Calculated properties

A neutral barium vacancy (V_Ba) in ordered BaZr₀.₅Ti₀.₅O₃ (Fm3̄m, #225) (40-atom cell) was studied in GGA-PBE (remark: doubtful: the moment doesn't fit the electron count, so bands are partly filled on this k-mesh), where its net spin magnetisation per cell equals 0.665 μ_B and its maximum local spin moment equals 0.029 μ_B.

Zinc incorporated on the aluminum sublattice (Zn_Al) (next to 4 As) in ordered AlP₀.₅As₀.₅ (R3m, #160) (1 in 16) was studied in revPBE+D3(BJ) (remark: doubtful: the moment doesn't fit the electron count, so bands are partly filled on this k-mesh), where its net spin magnetisation per cell equals 0.551 μ_B and its maximum local spin moment equals 0.107 μ_B.

Within revTPSS, a neutral magnesium vacancy (V_Mg) in trirutile MgSb₂O₆ (36-atom cell) (remark: doubtful: the moment doesn't fit the electron count, so bands are partly filled on this k-mesh) is found to have a net spin magnetisation per cell of 1.11 μ_B and a maximum local spin moment of 0.369 μ_B.

Within HSE, phosphorus incorporated on the sulfur sublattice (P_S) in MoSSe (P6̄m2, #187) (25% P) (remark: doubtful) is found to have a net spin magnetisation per cell of 0.120 μ_B and a maximum local spin moment of 0.104 μ_B.

Within HSE, P substituting for O (site 4 of 6) in CdZn5O6 (P3m1) (16.7% P) (remark: doubtful) is found to have a net spin magnetisation per cell of 0.040 μ_B and a maximum local spin moment of 0.020 μ_B.

Within PBE+D3, carbon incorporated on the nitrogen sublattice (C_N) in GaN (I4̄m2, #119) (under -2.4% of biaxial strain in the (001) plane, 1 in 16) (remark: doubtful: the moment doesn't fit the electron count, so bands are partly filled on this k-mesh) is found to have a net spin magnetisation per cell of 0.508 μ_B and a maximum local spin moment of 0.170 μ_B.

Within PBE+D3, oxygen incorporated on the nitrogen sublattice (O_N) (site 2 of 2) in B₃N₂P (R32, #155) (1 in 12) (remark: doubtful) is found to have a net spin magnetisation per cell of 0.346 μ_B and a maximum local spin moment of 0.036 μ_B.

Within GGA-PBE, a neutral P interstitial in InAlP2 (P-4m2) (32-atom cell) (remark: doubtful: the moment doesn't fit the electron count, so bands are partly filled on this k-mesh) is found to have a net spin magnetisation per cell of 0.536 μ_B and a maximum local spin moment of 0.020 μ_B.

Copper incorporated on the magnesium sublattice (Cu_Mg) in MgZn₂O₃ (I4̄m2, #119) (1 in 5) was studied in GGA-PBEsol, where its net spin magnetisation per cell equals 1 μ_B and its maximum local spin moment equals 0.558 μ_B.

C substituting for N in wurtzite AlN (P63mc) (6.25% C) was studied in PBE+D3, where its net spin magnetisation per cell equals 1 μ_B and its maximum local spin moment equals 0.515 μ_B.

A neutral Cl interstitial in LaBi2O4Cl (P4/mmm) (32-atom cell) was studied in LAK (remark: doubtful), where its net spin magnetisation per cell equals 0.926 μ_B.

A neutral Si vacancy (site 3 of 4) in SnSi4C5 (P3m1) (30-atom cell) was studied in GGA-PBE (remark: doubtful: the moment doesn't fit the electron count, so bands are partly filled on this k-mesh), where its net spin magnetisation per cell equals 1.679 μ_B and its maximum local spin moment equals 0.725 μ_B.

Within revPBE+D3(BJ), nitrogen incorporated on the oxygen sublattice (N_O) (2-fold site) in Li₂PbMgP₂O₈ (P3̄, #147) (4.17% N) is found to have a net spin magnetisation per cell of 1 μ_B and a maximum local spin moment of 0.520 μ_B.

Within B3LYP, P substituting for Si (site 7 of 11) in SnSi11 (P3m1) (1 in 44) (remark: doubtful) is found to have a net spin magnetisation per cell of 0.500 μ_B and a maximum local spin moment of 0.008 μ_B.

A neutral sodium vacancy (V_Na) in monoclinic NaOH (P2₁/m, #11) (24-atom cell) was studied in PBE+D3(BJ) (remark: doubtful: the moment doesn't fit the electron count, so bands are partly filled on this k-mesh), where its net spin magnetisation per cell equals 0.677 μ_B and its maximum local spin moment equals 0.178 μ_B.

Tin incorporated on the manganese sublattice (Sn_Mn) (site 1 of 2) in hausmannite (Mn₃O₄) (1 in 12) was studied in GGA-PBE, where its net spin magnetisation per cell equals 16.98 μ_B and its maximum local spin moment equals 4.482 μ_B.